Within r²SCAN, LaNiC<sub>2</sub> [Cc] is found to have a ΔE<sub>f</sub> of -0.33 eV per atom.